First-principles data

| formula | system | functional | remark | result |
|---|---|---|---|---|
| gaseous SnO(OH)2⁺ | doublet, cation of: dihydroxooxotin | ωB97X-D3(BJ) | - | shortest central atom–ligand distance d(Sn–O) 1.886 Å; longest centre–ligand distance r<sub>max</sub>(Sn–O) 1.932 Å; smallest ∠(O–Sn–O) 117 °; max. bond angle O-Sn-O 123 ° |
| gaseous SnO(OH)2⁻ | doublet, anion of: dihydroxooxotin | ωB97X-D3(BJ) | - | shortest central atom–ligand distance d(Sn–O) 1.906 Å; longest centre–ligand distance r<sub>max</sub>(Sn–O) 2.052 Å; smallest ∠(O–Sn–O) 92 °; max. bond angle O-Sn-O 116 ° |
| gaseous Sn(O2CH)2 | name: bis(formato)tin | ωB97X-D3(BJ) | - | shortest central atom–ligand distance d(Sn–O) 2.182 Å; longest centre–ligand distance r<sub>max</sub>(Sn–O) 2.344 Å; smallest ∠(O–Sn–O) 58 °; max. bond angle O-Sn-O 124 ° |
| gaseous Sn(dmamp)2⁻ | doublet, rearranged, anion of: bis(1-dimethylamino-2-methyl-2-propoxo)tin | ωB97X-D3(BJ) | the ion is at best metastable | d<sub>min</sub>(Sn–O) 2.061 Å; d<sub>min</sub>(Sn–N) 4.633 Å |